Simulation summary

A C atom (in C14H17Ru; bonded to H, 2 C and Ru; one of 7 alike) of the adsorbed product of the step Ru(EtCp)2 → C14H17Ru* + H* (Ru(EtCp)2 dissociates at a C-H bond of an ethyl's CH3) on clean Ir(111) (surface coverage 0.98 nm⁻²) was studied in RPBE ΔSCF on r2SCAN+rVV10 geometries (remark: its lab check passed, but had no case like this; the product may have lower forms; a charge-transfer final state, so the main line may lie higher), where its core-level C 1s binding energy (from the Fermi level, calibrated to one measured line) equals 284.71 eV.
Within HSE06 ΔSCF on r2SCAN+rVV10 geometries, a C atom (in C3H9O3Si; bonded to 3 H and Si; one of 2 alike) of the adsorbed product of the step O-SiMe3* + O3 → O-SiMe2(CH2-OOOH)* (earlier: SiMe3(NMe2) binds at O-H and loses NMe2 as HNMe2) on (101) face of alpha-cristobalite SiO2 carrying 4.9 hydroxyls per square nanometre as single silanols (surface coverage 0.61 nm⁻²) (remark: its lab check passed, but had no case like this; the product may have lower forms) is found to have a core-level C 1s binding energy (from the vacuum level of the adsorbate-free surface, calibrated to one measured line) of 289.72 eV.
A C atom (in C7H10Ru; bonded to 3 C and Ru) of the adsorbed product of the step Si-H* + Ru(EtCp)(dmpd) → Si-Ru(EtCp)* + Hdmpd (dmpd = 2,4-dimethylpentadienyl) on dimerized Si(100) (2×1) with a monolayer of H, one on each dimer atom (surface coverage 0.85 nm⁻²) was studied in r2SCAN ΔSCF on r2SCAN+rVV10 geometries (remark: its lab check passed, but had no case like this; the product may have lower forms; less sure, as electrons probably drifted into a level that the hole pulls down), where its core-level C 1s binding energy (from the vacuum level of the adsorbate-free surface, calibrated to one measured line) equals 289.79 eV.
A C atom (bonded to 2 H, C and S) of intact adsorbed EtSH on pristine (-111) facet of m-HfO2 (surface coverage 0.76 nm⁻²) was studied in HSE06 ΔSCF on r2SCAN+rVV10 geometries (remark: its lab check passed, but had no case like this; at best metastable, as a reacted form is lower), where its core-level C 1s binding energy (from the vacuum level of the adsorbate-free surface, calibrated to one measured line) equals 290.99 eV.
Within r2SCAN ΔSCF on r2SCAN+rVV10 geometries, a C atom (bonded to H, 2 C and Ru; one of 5 alike) of intact adsorbed RuCpEt(CO)2 on (2×2)-O/Ru(0001) (0.25 ML, hcp hollow) (surface coverage 0.99 nm⁻²) (remark: its lab check passed, but had no case like this; at best metastable, as a reacted form is lower) is found to have a core-level C 1s binding energy (from the Fermi level, calibrated to one measured line) of 284.72 eV.
A C atom (bonded to 3 H and Si; one of 3 alike) of intact adsorbed SiMe3(OH) on amorphous Al2O3 with 7.2 OH groups/nm² (surface coverage 0.90 nm⁻²) was studied in r2SCAN ΔSCF on r2SCAN+rVV10 geometries (remark: its lab check passed, but had no case like this; one small patch, and a learned potential made the glass; the surface is metastable, as it has a lower form), where its core-level C 1s binding energy (from the vacuum level of the adsorbate-free surface, calibrated to one measured line) equals 290.11 eV.
A C atom (bonded to 2 H and 2 C; one of 2 alike) of gaseous (di-sec-butylamino)silane (SiH3(NsBu2)) (isolated molecule) was studied in PBEsol ΔSCF on r2SCAN+rVV10 geometries, where its core-level C 1s binding energy (from the vacuum level, calibrated to one measured line) equals 290.32 eV and its core-level C 1s binding-energy shift (relative to C bonded to 4 H in gaseous CH4) equals -0.52 eV.
Within PBEsol ΔSCF on r2SCAN+rVV10 geometries, a C atom (bonded to 2 H, N and C) of intact adsorbed BuNH2 on Mo(110) with half a monolayer of O adsorbed at three-fold hollows in a (2×1) pattern (surface coverage 0.89 nm⁻²) (remark: its lab check passed, but had no case like this) is found to have a core-level C 1s binding energy (from the Fermi level, calibrated to one measured line) of 285.84 eV.